Calculations on the (110) Zn4PtY5 surface in #123 (slab thickness = 7.5 Å) with r2SCAN+SOC yield a work function of 3.57 eV.

With HSEsol, we obtain for the (11-20) CrMoWC3 surface in #156 (slab thickness = 8.5 Å) a work function of 4.48 eV.

With rev-vdW-DF2, we obtain for a freestanding sheet of ZrHfS2Te2 a work function of 5.22 eV.

Calculations on the (11-20) MoW2TaN4 surface in #187 (slab thickness = 5.7 Å) with AM05 yield a work function of 3.66 eV.

Calculations on a sheet of NbMo2Se6 in Cm (1 layer) with rVV10 yield a work function of 5.49 eV.

Calculations on the (11-20) Al2Ta3ZrC2 surface in #156 (slab thickness = 7.8 Å) with HISS yield a work function of 3.42 eV.

Calculations on the (100) surface of Cu7Al3 in C2/m (6.4 Å film) with PBEsol yield a work function of 4.44 eV.

With TASK, we obtain for the (010) surface of Hf2NbWC4 in C2/m (4.7 Å film) a work function of 3.13 eV.

Calculations on the (110) surface of MgHfZrAg in P4mm (8.9 Å film) with PBEsol yield a work function of 3.84 eV.

With r²SCAN, we obtain for the (001) SnGaMn surface in #139 (slab thickness = 12.2 Å) (remark: doubtful) a work function of 4.72 eV.

Calculations on the (001) LaSrSi3 surface in #63 (slab thickness = 14.1 Å) with r²SCAN yield a work function of 2.99 eV.

With r2SCAN+D3(BJ)-ATM, we obtain for the (11-20) GaPtBa2 surface in #160 (slab thickness = 4.5 Å) a work function of 2.35 eV.